Simulation summary

With r²SCAN+rVV10, we obtain for a surface Pt atom (bonded to 9 Pt, and to C of the adsorbate; 0.2 Å above the adsorbate-free surface's top heavy atom) beside the adsorbed product of the step InMe3 → InMe2* + Me* on bare Pt(111) (coverage 0.94 per nm²) (remark: the program warned about the relaxation's electronic state; the product may have lower forms) a smallest bond length d(Pt–Pt) of 2.77 Å, a length of the longest platinum–platinum bond of 2.93 Å and a Pt–C bond length to the adsorbate of 2.05 Å.